Simulation summary

Formula & Case & Functional & Remark & Principal ²⁷Al hyperfine value (smallest in size) [MHz] & Principal ²⁷Al hyperfine value (middle in size) [MHz] & Principal ²⁷Al hyperfine value (largest in size) [MHz] \\
\hline
w-AlN & complex of Si at the Al position and Ti at the Al position, charge 0, spin 1, about C1 symmetry, nucleus: Al with 4 N at 1.83 to 1.97 Å, 3.14 Å from the atom with the most spin & HSE06 hybrid DFT & the isotropic part lacks core polarization & 6.59 & 6.94 & 8.74 \\